Computed values

## In2Ir2O7 [Fd-3m]
r2SCAN results
remark: may be too low, without LO-TO splitting
highest phonon frequency: 749 cm-1